Calculations on BeSiN2(010) (Pna21)/ZrO2(110) (Fm-3m) with r2SCAN+rVV10 yield a work of interfacial separation of 2.16 J/m2, a d_min (film–substrate) of 1.59 Å and a dipole-induced potential shift at the interface of 2.48 eV.
With r2SCAN+rVV10 with HSE06 band edges, we obtain for SrBi2O4(100) (C2/m) contacted by PdHg(110) (P4/mmm) (remark: this method failed a lab check: a barrier's change between two metals on one substrate) an n-SBH of 1.44 eV and a p-SBH of 2.10 eV.
Calculations on AlAs(110) (F-43m) contacted by SmRh(110) (Pm-3m) with r2SCAN+rVV10 with HSE06 band edges (remark: this method failed a lab check: a barrier's change between two metals on one substrate; 4f levels left out) yield an n-SBH of 0.603 eV and a p-SBH of 1.38 eV.
With r2SCAN+rVV10, we obtain for P63/mmc AuSn(10-10) on P42/mnm MnO2(100) (remark: this method failed a lab check: work of separation) a work of interfacial separation of 1.47 J/m2.
With r2SCAN+rVV10 with HSE06 band edges, we obtain for Fm-3m Na2Se(111) on Fd-3m Ge(111) a band offset VBM(film) − VBM(substrate) of -2.04 eV and a band offset CBM(film) − CBM(substrate) of 0.237 eV.
With r2SCAN+rVV10, we obtain for Im-3m Li(110) on P63/mmc Ti2AlN(10-10), fit 4 a work of interfacial separation of 1.36 J/m2, a d_min (film–substrate) of 2.07 Å and a contact potential difference of -0.816 eV.
With r2SCAN+rVV10 with HSE06 band edges, we obtain for GaN(10-10) (P63mc) contacted by Ni5Ge3(001) (C2) (remark: this method failed a lab check: a barrier's change between two metals on one substrate) an n-SBH of 1.15 eV and a p-SBH of 2.04 eV.
Calculations on MnTiO3(0001) (R-3) contacted by Rh(111) (Fm-3m) with r2SCAN+rVV10 with HSE06 band edges (remark: this method failed a lab check: a barrier's change between two metals on one substrate) yield an n-SBH of 1.52 eV and a p-SBH of 1.83 eV.
Calculations on I4/mmm Pt2Si(112) on Fd-3m ZnAl2S4(110) with r2SCAN+rVV10 with HSE06 band edges (remark: this method failed a lab check: a barrier's change between two metals on one substrate) yield an n-SBH of 1.27 eV and a p-SBH of 2.14 eV.
With r2SCAN meta-GGA, we obtain for the (31-2) surface of Y4HfN5 (C2/m, monoclinic) a surface energy γ of 1.22 J/m2.
With r2SCAN with HSE06 band edges, we obtain for BAs(001) contacted by Mo (remark: this method failed a lab check: a barrier's change between two contacts on one III–V crystal; this method failed a lab check: a barrier's change between two nitrides or other such compounds on Si or Ge) an n-SBH of 1.26 eV and a p-SBH of 0.501 eV.
Calculations on Ni7PtSi8 (P-1, triclinic) with r2SCAN meta-GGA yield a ρ_calc of 6.99 g/cm^3, a formation energy with respect to competing phases of 6 meV/atom, a cohesive energy E_c of 5.22 eV per atom and a density of states at the Fermi level of 0.27 per eV per atom.
With r2SCAN+rVV10 with HSE06 band edges, we obtain for Al2TiO5(010) (Cmcm) contacted by Pd(111) (Fm-3m) (remark: this method failed a lab check: a barrier's change between two metals on one substrate) an n-SBH of 1.14 eV and a p-SBH of 3.58 eV.
Calculations on P63/mmc RhTe(10-10) on R3m BaTiO3(11-20) with r2SCAN+rVV10 with HSE06 band edges (remark: this method failed a lab check: a barrier's change between two metals on one substrate) yield an n-SBH of 1.80 eV and a p-SBH of 1.87 eV.
Calculations on Zr(10-11) (P63/mmc)/MgO(100) (Fm-3m) with r2SCAN+rVV10 (remark: this method failed a lab check: work of separation) yield a work of interfacial separation of 1.13 J/m2.
With HSE06 + spin-orbit coupling, we obtain for the junction between Si0.75Ge0.125Sn0.125 and Ge, strained to Ge (001) a band offset CBM(second layer) − CBM(first layer) of 0.384 eV, a band offset VBM(first layer) − VBM(second layer) of -0.353 eV, a calculated bandgap of the first layer of 0.684 eV and a calculated bandgap of the second layer of 0.716 eV.